When AgInO(SeO$_{4}$) (C2/c, No. 15) is calculated with r2SCAN, the shortest Se–O distance is 1.65 Å, the shortest In–O distance is 1.99 Å and the shortest Ag–O distance is 2.23 Å.

We ran r2SCAN on TaMoIr$_{2}$ (P4/mmm, No. 123) and found that its shortest Mo–Ir distance is 2.78 Å and its shortest Ta–Ir distance is 2.78 Å.

We ran r2SCAN on Sc6SbAs3S2 (C2/m) and found that its shortest Sc–As distance is 2.65 Å, its shortest Sc–S distance is 2.66 Å and its shortest Sc–Sb distance is 2.82 Å.

We ran r²SCAN+U on Cs$_{3}$WF$_{8}$ (I-42m, No. 121) and found that its shortest W–F distance is 1.99 Å and its shortest Cs–F distance is 2.93 Å.

We ran r2SCAN on CuPd$_{3}$F$_{9}$ (Cc, No. 9) and found that its shortest Cu–F distance is 1.88 Å and its shortest Pd–F distance is 1.89 Å.

When ScRhSi$_{3}$ (Cmmm, No. 65) is calculated with r2SCAN, the shortest Rh–Si distance is 2.29 Å and the shortest Sc–Si distance is 2.95 Å.

When Tl$_{2}$Ni$_{3}$PtS$_{6}$ (P-3m1, No. 164) is calculated with r2SCAN, the shortest Ni–S distance is 2.21 Å, the shortest Pt–S distance is 2.38 Å and the shortest Tl–Ni distance is 2.98 Å.

We ran r2SCAN on Fe$_{3}$GeN (Cmcm, No. 63) and found that its shortest Fe–N distance is 1.90 Å and its shortest Fe–Ge distance is 2.51 Å.

When La4IrSe3 (Cmmm) is calculated with r²SCAN+rVV10, the shortest La–Ir distance is 2.79 Å and the shortest La–Se distance is 3.01 Å.

When Ni$_{3}$Pt$_{2}$ (R-3m, No. 166) is calculated with r2SCAN, the Ni–Ni nearest-neighbor distance is 2.43 Å and the shortest Ni–Pt distance is 2.63 Å.

We ran r2SCAN on V12MnAl3 (Pmmm) and found that its V–V nearest-neighbor distance is 2.29 Å, its shortest V–Mn distance is 2.60 Å and its shortest V–Al distance is 2.66 Å.

We ran r²SCAN+rVV10 on K2Ag2NpTe4 (C2/m) and found that its shortest Ag–Te distance is 2.80 Å, its shortest Np–Te distance is 3.06 Å and its shortest K–Te distance is 3.50 Å.